First-principles data

| Crystal | Symmetry | System | Method | Result |
|---|---|---|---|---|
| NiAg2Al3 | P-6m2 | neutral Al interstitial, 24-atom cell, from the pure elements | PBEsol | defect formation energy 1.50 eV |
| HfSeH2 | R-3m | neutral H vacancy (10-fold site), 32-atom cell | TASK | computed widest gap near the Fermi level 0.404 eV; computed gap between filled and empty levels 0.000 eV |
| CoNi2Al2 | R-3m | - | PBEsol | bulk modulus 165 GPa |
| Sr3CaZn2 | #123 | neutral interstitial N atom (N_i), 24-atom cell | r2SCAN+SOC | density of states within about 0.4 eV of the Fermi level 0.721 states/eV per atom |